First-principles data

formula	symmetry	case	functional	ΔE relative to the Cm ordered structure (56% unlike pairs) [meV/atom]
Sn2SiSe3S	Cm, no. 8	Cm order with 33% unlike pairs	DFT-r2SCAN	-0.207